First-principles data

* interstitial H near the orthorhombic HfO$_2$(100)/amorphous SiO$_2$ interface, depth of 1.0 Å in amorphous SiO$_2$ from interface 2, 1 O neighbor(s) in charge state +1, 1 Hf and 1 Si neighbor(s) in charge state -1: HSE (remark: one site in one model) total spin magnetization in charge state +1 0.00 μ_B, length of the shortest bond formed by the H atom, with O, charge state +1 0.964 Å, atomic charge of H in the intrinsic atomic orbital basis, charge state +1 0.40 e
* Nb_Pt point defect in suspended monolayer 1T-PtS$_2$: HSE (remark: such sites, shapes and spins missed their lab check) M$_{tot}$ (spin only, q = +1) 0.0 μ_B, Nb–S bond length to the nearest neighbor (q = +1) 2.37 Å, Bader net charge on niobium in charge state +1 2.06 e, M$_{tot}$ (spin only, q = 0) 1 μ_B, Nb–S bond length to the nearest neighbor (q = 0) 2.37 Å, Bader net charge on niobium in charge state 0 1.90 e
* regular Si-Si bond plus F near the Si$_4$O$_5$N$_2$-on-Si(001) interface, d$_{int}$ = 0.1 Å (in a-Si$_4$O$_5$N$_2$, from interface #2): HSE (remark: one site in one model) total spin magnetization in charge state +1 0.00 μ_B, length of the shortest bond formed by the F atom, with Si, charge state +1 1.568 Å, atomic charge of F in the intrinsic atomic orbital basis, charge state +1 -0.53 e
* vacancy on the C sublattice near the nitrided SiO$_2$/4H-SiC interface on the polar faces, 3.2 Å into the 4H-SiC from interface 2, the C face, (000-1), of 4H-SiC against nitrided SiO2, at a site bonded to 4 Si: HSE (remark: one site in one model) total spin magnetization in charge state +2 0.00 μ_B, minimum Si–Si distance across the vacancy (q = +2) 3.10 Å
* Ge on Si's site near the interface of SiO2 on Si0.75Ge0.25(110) strained to Si, layer: amorphous SiO$_2$, distance from interface 1: 0.6 Å, bonded atoms: 4 O: HSE (remark: one site in one model) total spin magnetization in charge state 0 0.00 μ_B, length of the shortest bond formed by the Ge atom, with O, charge state 0 1.743 Å, atomic charge of Ge in the intrinsic atomic orbital basis, charge state 0 1.23 e
* an O vacancy near the interface of amorphous Al2O3 on β-Ga2O3(-201), 1.1 Å into the amorphous Al2O3 from interface 1, at a site bonded to 3 Al: HSE (remark: one site in one model) total spin magnetization in charge state +1 1 μ_B, minimum Al–Al distance across the vacancy (q = +1) 3.20 Å, Hirshfeld spin moment of the Al atom carrying the most spin, charge state +1 0.36 μ_B
* interstitial H in the HfO$_2$/Ge(001) interface region, 0.5 Å into the Ge from interface 2, the lower (001) face of Ge against HfO2, bonded to 1 O at charge +1, bonded to 1 O at charge -1: HSE (remark: one site in one model; the H stays a proton, with its electrons on the stack's own atoms; its depth differs with its charge) total spin magnetization in charge state -1 0.00 μ_B, length of the shortest bond formed by the H atom, with O, charge state -1 0.961 Å, atomic charge of H in the intrinsic atomic orbital basis, charge state -1 0.39 e
* substitutional Si on the Hf site near the interface of orthorhombic Hf$_{0.5}$Zr$_{0.5}$O$_2$(100) on amorphous SiO$_2$, 4.5 Å from interface 1 on the orthorhombic Hf$_{0.5}$Zr$_{0.5}$O$_2$ side, site coordinated by 7 O: HSE (remark: one site in one model) total spin magnetization in charge state -1 1 μ_B, length of the shortest bond formed by the Si atom, with O, charge state -1 1.677 Å, atomic charge of Si in the intrinsic atomic orbital basis, charge state -1 1.26 e, Hirshfeld spin moment of the Si atom carrying the most spin, charge state -1 0.55 μ_B
* Mo_Al defect near the amorphous Al$_2$O$_3$/1L MoS$_2$ interface, layer: amorphous Al$_2$O$_3$, distance from interface 1: 2.9 Å, bonded atoms: 4 O: HSE06+D3(BJ) (remark: one site in one model) total spin magnetization in charge state +3 0.00 μ_B, length of the shortest bond formed by the Mo atom, with O, charge state +3 1.744 Å, atomic charge of Mo in the intrinsic atomic orbital basis, charge state +3 1.99 e
* Ga vacancy near the HfO$_2$/GaAs(110) interface, distance into GaAs from interface 2 of 1.1 Å, interface 2 being the lower (110) face of GaAs against HfO$_2$, neighbours 3 As + 1 O: HSE (remark: one site in one model) total spin magnetization in charge state -2 1 μ_B, shortest O–As separation across the vacancy, charge state -2 3.46 Å, Hirshfeld spin moment of the As atom carrying the most spin, charge state -2 0.50 μ_B
* lone C atom on monolayer h-BN (free-standing) with an SW (5-7-7-5) defect, through-sheet diffusion saddle point, relaxed defect differs above and below, one side chosen as upper: HSE06-D3(BJ) on r²SCAN+rVV10 geometries (remark: bonds of the sheet break open; the atom heals the defect) net spin magnetisation 2 μ_B, size of the largest atomic magnetic moment antiparallel to the main moment, integrated over its PAW sphere 0.39 μ_B, largest on-site moment in the PAW sphere, magnitude 0.79 μ_B, computed E$_g$ at Γ (72-atom periodic sheet) 1.80 eV
* O vacancy near the interface of amorphous HfO$_2$ on one-layer WS$_2$, layer: amorphous HfO$_2$, distance from interface 2: 4.3 Å, bonded atoms: 4 Hf: HSE06+D3(BJ) (remark: one site in one model) total spin magnetization in charge state +1 1 μ_B, minimum Hf–Hf distance across the vacancy (q = +1) 3.08 Å, Hirshfeld spin moment of the Hf atom carrying the most spin, charge state +1 0.27 μ_B
* Cu_i near the a-Al$_2$O$_3$/a-InGaZnO$_4$ interface, site in a-InGaZnO$_4$ at 1.2 Å from interface no. 1, coordinated by 4 O in the +3 state and by 3 O in the +1 state: HSE (remark: one site in one model) total spin magnetization in charge state +1 0.00 μ_B, length of the shortest bond formed by the Cu atom, with O, charge state +1 1.949 Å, atomic charge of Cu in the intrinsic atomic orbital basis, charge state +1 0.76 e
* interstitially incorporated H close to where the SiO$_2$ film meets the Si(001) substrate in model 2, site in a-SiO$_2$ at 3.9 Å from interface no. 1, coordinated by 1 H in the +1 state and by 1 H in the -1 state: HSE (remark: one site in one model; its rebonding leaves an atom further out short of a bond; the defect moves or rebonds away from this site) total spin magnetization in charge state +1 0.00 μ_B, shortest bond length of the H atom, to H, charge state +1 0.745 Å, atomic charge of H in the intrinsic atomic orbital basis, charge state +1 0.02 e
* N≡Ge3 in place of •Ge≡Ge3 near the (001) Ge/GeO$_2$ interface, distance from interface 2 into the Ge: 1.5 Å: HSE (remark: one site in one model) total spin magnetization in charge state -1 1 μ_B, length of the shortest bond formed by the N atom, with Ge, charge state -1 1.856 Å, atomic charge of N in the intrinsic atomic orbital basis, charge state -1 -0.92 e, Hirshfeld spin moment of the Ge atom carrying the most spin, charge state -1 0.11 μ_B
* vacant oxygen site near the boundary between the HfO$_2$ overlayer and indium-terminated InP(001), 0.3 Å into the amorphous HfO2 from interface 1, the upper cation-terminated (001) face of InP against HfO2, at a site bonded to 1 Hf + 2 In: HSE (remark: one site in one model) total spin magnetization in charge state 0 0.00 μ_B, shortest Hf–In separation across the vacancy, charge state 0 2.86 Å
* Hf_In point defect close to the interface of amorphous HfO$_2$ on amorphous In$_3$GaZn$_2$O$_8$, layer: amorphous In$_3$GaZn$_2$O$_8$, distance from interface 1: 1.5 Å, bonded atoms: 5 O: HSE (remark: one site in one model) total spin magnetization in charge state +1 0.00 μ_B, length of the shortest bond formed by the Hf atom, with O, charge state +1 2.005 Å, atomic charge of Hf in the intrinsic atomic orbital basis, charge state +1 1.56 e
* a-SiOₓ with x = 1.75 and one extra Mo atom, net charge +2, mean of per-cell minimum-energy sites: r²SCAN (remark: the glass is a bond-switching model) M$_{tot}$ 4 μ_B
* O interstitial near the amorphous Al$_2$O$_3$/bixbyite In$_2$O$_3$(001) interface, 7.5 Å into the bixbyite In2O3 from interface 1, bonded to 1 In + 2 O at charge +2, bonded to 4 In at charge -2: HSE (remark: one site in one model) total spin magnetization in charge state 0 0.00 μ_B, shortest bond length of the O atom, to O, charge state 0 1.456 Å, atomic charge of O in the intrinsic atomic orbital basis, charge state 0 -0.46 e
* one P atom on a free-standing trigonal-prismatic (1H) WS$_2$ monolayer with one missing S in each face at the closest possible spacing, activated complex for permeation: r²SCAN+rVV10 (remark: bonds of the sheet break open) net spin magnetisation 1 μ_B
* interstitial O in the HfO$_2$/Si(001) interface region, 0.7 Å into the Si from interface 1, the upper (001) face of Si against HfO2, bonded to 2 Hf + 1 Si at charge 0, bonded to 3 Hf at charge -2: HSE (remark: one site in one model; the defect moves or rebonds away from this site) total spin magnetization in charge state 0 0.00 μ_B, length of the shortest bond formed by the O atom, with Si, charge state 0 1.628 Å, atomic charge of O in the intrinsic atomic orbital basis, charge state 0 -0.86 e
* V_O–H complex near the a-ZrO$_2$/a-Al$_2$O$_3$ interface, d$_{int}$ = 0.1 Å (in a-Al$_2$O$_3$, from interface #1): HSE (remark: one site in one model; the defect moves or rebonds away from this site) total spin magnetization in charge state +1 0.00 μ_B, length of the shortest bond formed by the H atom, with Al, charge state +1 1.637 Å, atomic charge of H in the intrinsic atomic orbital basis, charge state +1 -0.24 e
* Ge_Si point defect close to the interface of amorphous SiO$_2$ on amorphous InGaZnO$_4$, layer: amorphous SiO$_2$, distance from interface 2: 0.2 Å, bonded atoms: 4 O: HSE (remark: one site in one model) total spin magnetization in charge state 0 0.00 μ_B, length of the shortest bond formed by the Ge atom, with O, charge state 0 1.721 Å, atomic charge of Ge in the intrinsic atomic orbital basis, charge state 0 1.63 e
* V_O–S complex near the a-HfO$_2$/a-InGaZnO$_4$ interface, d$_{int}$ = 5.7 Å (in a-HfO$_2$, from interface #1): HSE (remark: one site in one model; the passivant doesn't stay bonded at the defect; its depth differs with its charge) total spin magnetization in charge state +3 1 μ_B, length of the shortest bond formed by the S atom, with O, charge state +3 1.609 Å, atomic charge of S in the intrinsic atomic orbital basis, charge state +3 0.43 e, Hirshfeld spin moment of the S atom carrying the most spin, charge state +3 0.71 μ_B
* Ga_Si near the Si$_3$N$_4$/GaN polar-face interfaces, interface 1, GaN (0001) (Ga face)/amorphous Si$_3$N$_4$, d = 4.0 Å into the Si$_3$N$_4$, site bonded to 4 N atoms: HSE (remark: one site in one model; its rebonding leaves an atom further out short of a bond) total spin magnetization in charge state +1 0.00 μ_B, length of the shortest bond formed by the Ga atom, with N, charge state +1 1.822 Å, atomic charge of Ga in the intrinsic atomic orbital basis, charge state +1 0.88 e
* V_O–2H complex near the interface of a-La$_2$O$_3$ on a-HfO$_2$, d$_{int}$ = 0.5 Å (in a-HfO$_2$, from interface #1): HSE (remark: one site in one model) total spin magnetization in charge state +2 0.00 μ_B
* interfacial N dangling bond backed by three Ga, with F added, in Si$_3$N$_4$ on the polar faces of Al$_{0.25}$Ga$_{0.75}$N, 1.0 Å deep in Al$_{0.25}$Ga$_{0.75}$N, interface 2, N-face (000$\bar{1}$) Al$_{0.25}$Ga$_{0.75}$N/Si$_3$N$_4$: HSE (remark: one site in one model; the passivant doesn't stay bonded at the defect; the defect moves or rebonds away from this site; its depth differs with its charge) total spin magnetization in charge state -2 0.00 μ_B, length of the shortest bond formed by the F atom, with Si, charge state -2 1.667 Å, atomic charge of F in the intrinsic atomic orbital basis, charge state -2 -0.58 e
* threefold-coordinated In atom (two As neighbors, one O neighbor, one dangling bond) near the HfO$_2$/In-terminated InAs(001) interface, 0.2 Å into the InAs from interface 1, its upper cation-terminated (001) face against HfO$_2$: HSE (remark: one site in one model) total spin magnetization in charge state 0 1 μ_B, length of the shortest bond formed by the In atom, with O, charge state 0 2.222 Å, atomic charge of In in the intrinsic atomic orbital basis, charge state 0 0.48 e, Hirshfeld spin moment of the In atom carrying the most spin, charge state 0 0.38 μ_B
* single Cl atom + free-standing monolayer h-BN with a 6-atom, one-ring pore and 6 rim atoms each terminated by one H, in the landing configuration: rev-vdW-DF2 on r²SCAN+rVV10 geometries net spin magnetisation 1 μ_B
* Co on Si's site near the interface of pseudomorphic Si0.75Ge0.25 on Si(001), 2.1 Å deep in Si$_{0.75}$Ge$_{0.25}$, measured from interface 1, 4-fold coordinated by Si: HSE (remark: one site in one model) total spin magnetization in charge state +1 0.00 μ_B, length of the shortest bond formed by the Co atom, with Si, charge state +1 2.243 Å, atomic charge of Co in the intrinsic atomic orbital basis, charge state +1 0.46 e, Hirshfeld spin moment of the Co atom carrying the most spin, charge state +1 1.30 μ_B
* a-SiOₓ with x = 1.75 and one extra Co atom, charge: +1, configurational average over supercells: r²SCAN (remark: the glass is a bond-switching model) total magnetization at the diffusion saddle point 2 μ_B, distance between Co and the closest neighboring atom in the activated state of migration 2.00 Å, E$_{strain}$(TS) of the amorphous host, migration 0.64 eV
* O vacancy with 2 F atoms added near the interface between SiO$_2$ and the polar faces of GaN, SiO$_2$/GaN interface #2 (N-polar, (000$\bar{1}$)), 1.4 Å on the amorphous SiO$_2$ side: HSE (remark: one site in one model) total spin magnetization in charge state 0 0.00 μ_B